DFT results

formula, space group, functional, result
SrCu4Ga2, I4/mcm, r2SCAN, Cu quadrupolar coupling magnitude 13.8 MHz; highest-frequency Cu NQR line 6.96 MHz; electric field gradient Vzz at Ga -5.53 ×10²¹ V/m²; asymmetry parameter of the electric field gradient at Ga 0.51; Ga quadrupolar coupling magnitude 22.9 MHz; highest-frequency Ga NQR line 11.9 MHz
monoclinic K₂Cu₃InF₁₂, No. 12, r2SCAN, In quadrupolar coupling magnitude 281 MHz; highest-frequency In NQR line 45.0 MHz
Co2Cu, P-3m1, r2SCAN, Cu quadrupolar coupling magnitude 2.44 MHz; highest-frequency Cu NQR line 1.22 MHz
tetragonal SrPt₃As, No. 99, r2SCAN, As quadrupolar coupling magnitude 16.9 MHz; highest-frequency As NQR line 8.43 MHz
monoclinic KH₂PO₃S, No. 8, r2SCAN, H quadrupolar coupling magnitude 0.153 MHz; highest-frequency H NQR line 0.119 MHz; electric field gradient Vzz at P -3.60 ×10²¹ V/m²; asymmetry parameter of the electric field gradient at P 0.48; electric field gradient Vzz at S 17.9 ×10²¹ V/m²; asymmetry parameter of the electric field gradient at S 0.04
tetragonal Ni₇ZnSb₂As₂, No. 139, r2SCAN, Sb quadrupolar coupling magnitude 52.4 MHz; highest-frequency Sb NQR line 15.7 MHz; electric field gradient Vzz at As -8.61 ×10²¹ V/m²; asymmetry parameter of the electric field gradient at As 0.00; As quadrupolar coupling magnitude 64.7 MHz; highest-frequency As NQR line 32.4 MHz
tetragonal LiAcAsH, No. 129, r2SCAN, H quadrupolar coupling magnitude 0.0012 MHz; highest-frequency H NQR line 0.0009 MHz
monoclinic C₁₃H₁₄BrNO₄, No. 5, r²SCAN+rVV10, Br quadrupolar coupling magnitude 551 MHz; highest-frequency Br NQR line 276 MHz
tetragonal Y₅Ni₂In, No. 140, r2SCAN, In quadrupolar coupling magnitude 125 MHz; highest-frequency In NQR line 20.9 MHz
monoclinic Ca₂GaBr, No. 11, r²SCAN+rVV10, Br quadrupolar coupling magnitude 4.69 MHz; highest-frequency Br NQR line 2.65 MHz
monoclinic C₁₂H₁₀Cl₂N₄Zn, No. 15, r²SCAN+rVV10, Cl quadrupolar coupling magnitude 20.3 MHz; highest-frequency Cl NQR line 10.2 MHz
hexagonal Ba₅Ga₃Al₂Sn, No. 187, r2SCAN, Al quadrupolar coupling magnitude 3.13 MHz; highest-frequency Al NQR line 0.938 MHz; electric field gradient Vzz at Sn -1.32 ×10²¹ V/m²; asymmetry parameter of the electric field gradient at Sn 0.00
monoclinic Cs₂Na₂USe₄, No. 12, r²SCAN+rVV10, Na quadrupolar coupling magnitude 0.987 MHz; highest-frequency Na NQR line 0.494 MHz
tetragonal Zr₂Pd₉Bi, No. 123, r2SCAN, Bi quadrupolar coupling magnitude 117 MHz; highest-frequency Bi NQR line 19.5 MHz
rhombohedral Sc₂Co₃Al, No. 166, r2SCAN, Co quadrupolar coupling magnitude 9.93 MHz; highest-frequency Co NQR line 2.03 MHz; electric field gradient Vzz at Al -1.58 ×10²¹ V/m²; asymmetry parameter of the electric field gradient at Al 0.00; Al quadrupolar coupling magnitude 5.59 MHz; highest-frequency Al NQR line 1.68 MHz
monoclinic Ba₆BiSb₂At₃, No. 12, r²SCAN+rVV10, Sb quadrupolar coupling magnitude 62.6 MHz; highest-frequency Sb NQR line 18.8 MHz